Computed values

Within r2SCAN meta-GGA, a Ga atom (bonded to 4 O; 2.91 Å from the defect) at interstitial H (charge -1; as H on metal; nearest metals Zn at 1.7 Å, In at 1.8 Å, Zn at 2.8 Å, In at 2.8 Å and Ga at 2.9 Å) in amorphous InGaZnO4 (remark: such values missed their lab check; a learned potential made the glass; usually not the lowest form at this charge) is found to have a quadrupole interaction constant C_Q of the ⁷¹Ga nucleus of 12.5 MHz and an asymmetry parameter of the nuclear quadrupole interaction of 0.41.